Simulation summary

## AlTaO4 (aluminum tantalum oxide) [Pbcn, #60], (001) surface
DFT (r2SCAN) results
specific surface energy: 1.34 J/m^2

## Pd6Ag3Ge (palladium silver germanide) [P21/m, #11], (001) surface
DFT (r2SCAN) results
specific surface energy: 1.32 J/m^2

## Pd8Ge2As [C2/m, #12], (401) surface
DFT (r2SCAN) results
specific surface energy: 1.35 J/m^2

## TiSnO4 (titanium tin oxide) [P-421m, #113], (110) surface
r²SCAN+U results
specific surface energy: 0.91 J/m^2

## Ba7Sr8CrO16 (barium strontium chromium oxide) [C2/m, #12], (100) surface
DFT (r2SCAN) results
specific surface energy: 0.85 J/m^2

## InGa7N8 [Cm], (010) surface
r²SCAN+rVV10 results
specific surface energy: 2.53 J/m^2

## ZrTi2O (zirconium titanium oxide) [Cmmm, #65], (001) surface
r²SCAN+rVV10 results
specific surface energy: 2.59 J/m^2

## InGaSe3 [P61], (10-11) surface
DFT (r2SCAN) results
specific surface energy: 0.36 J/m^2

## β-Tl3VO4, (011) surface
DFT (r2SCAN) results
specific surface energy: 0.24 J/m^2

## Pr-Cu-Sn compound Pr3Cu4Sn4 [Immm, #71], (121) surface
DFT (r2SCAN) results
specific surface energy: 0.97 J/m^2

## Sr4Zr3TiO12 (strontium zirconium titanium oxide) [P21, #4], (001) surface
DFT (r2SCAN) results
specific surface energy: 1.24 J/m^2

## Mn3Al2B2 (manganese aluminum boride) [Cmmm, #65], (101) surface
DFT (r2SCAN) results
specific surface energy: 1.85 J/m^2